Computed values

r2SCAN+rVV10 shifted to the HSE06 gap gives Ca₂LaAgTe₄ (P2/m) a zero-frequency electronic refractive index of 2.73, an ε∞ of 7.47, an index of refraction at 589 nm of 3.12, a static electronic birefringence of 0.035, a birefringence Δn at 589 nm of 0.050 and an optical absorption edge at 1 μm⁻¹ (direct transitions only) of 2.31 eV.